Calculated properties

(101) surface of α-cristobalite SiO2 with 4.9 Q³ silanols per nm², reaction O-Ga(NMe2)2* + NH3 → O-Ga(NH2)(NMe2)* + HNMe2 (co-reactant's ligand exchange; following O-H* + Ga(NMe2)3 → O-Ga(NMe2)2* + HNMe2; the grafted Ga is bonded to one O and one OH of the surface), simulation cell of area 1.63 nm² by rev-vdW-DF2//r2SCAN+rVV10 (remark: r2SCAN+rVV10 missed its lab check on barriers; a barrierless path may exist; a higher saddle may lie on the way; the saddle covers only a later part of the step; the saddle covers only part of the step) => reverse barrier (from the adsorbed products) 0.14 eV